Calculated properties

r2SCAN predicts that germanium on the silicon site (Ge_Si) in sinoite (Si₂N₂O) (total spin moment of 1 μB in the -1 charge state and 0 μB in the -2 charge state) (remark: one charge is never the lowest (negative U); it has rearranged away from the named sites; the same atoms are lower as another defect; one vibration describes it poorly; such values missed their lab check) has a mean number of phonons emitted (Huang–Rhys factor) on relaxing in charge state -1 from the charge -2 geometry of 63, an effective phonon energy ħΩ in charge state -1, along the -1/-2 configuration coordinate of 32 meV, a mean number of phonons emitted (Huang–Rhys factor) on relaxing in charge state -2 from the charge -1 geometry of 68, an effective phonon energy ħΩ in charge state -2, along the -1/-2 configuration coordinate of 26 meV and a PL band width W(0 K) for hole capture by the -2 state of 0.48 eV.
r2SCAN + T-matrix predicts that an interstitial nickel atom (Niᵢ) in MgO (charge-neutral) (remark: not checked against measurements; rough, as an atom is too loosely held to be harmonic) has a ν_res, lowest resonant scattering frequency of phonons, sharp or broad, from phase shifts of 1.6 THz.
HSE06 + one-dimensional multiphonon theory gives germanium on the titanium site (Ge_Ti) in anatase TiO₂ (I4₁/amd) (total spin moment of 1 μB in the +1 charge state and 0 μB in the 0 charge state) (remark: the host also self-traps holes; from an extrapolated curve; such values missed their lab check badly, and real capture can be far faster) a direct nonradiative multiphonon hole capture cross section at T = 300 K, initial charge state 0 of 3.2e-15 cm², a direct nonradiative multiphonon hole capture cross section at T = 150 K, initial charge state 0 of 3.3e-15 cm², a direct nonradiative multiphonon hole capture cross section at T = 450 K, initial charge state 0 of 3.5e-15 cm², a hole trapping coefficient at 300 K via direct multiphonon emission, trap charge state 0 prior to capture of 3.1e-08 cm³/s and an activation energy of the hole capture cross section near 300 K for charge state 0 of 0.00 eV.
r2SCAN gives an interfacial O-vacancy–NH complex at the monoclinic HfO₂(001)/amorphous SiO₂ interface (d_int = 6.2 Å (in a-SiO₂, from interface #1)) (remark: one site in one model; not checked against measurements) a passivation reaction energy (negative if exothermic) exchanging atoms with N2 molecules and H2 molecules (Fermi level at mid-gap of monoclinic HfO2) of -2.43 eV and a passivation reaction energy (negative if exothermic) from NH3, releasing H2 (Fermi level at mid-gap of monoclinic HfO2) of -1.44 eV.